First-principles data

Formula; Space group; System; Method; Remark; top zone-centre optical mode [cm⁻¹]
SnIn2ZnN4; No. 82; +4.5% shear strain between [100] and [001]; r2SCAN; without LO-TO splitting; 624
Hf3N4; No. 227; -; r2SCAN; without LO-TO splitting; 829
AgBi4LaS8; No. 160; on the lattice of LaIn4AgS8; r2SCAN; without LO-TO splitting; 370
SnMgO3; No. 155; -; PBEsol; without LO-TO splitting; 636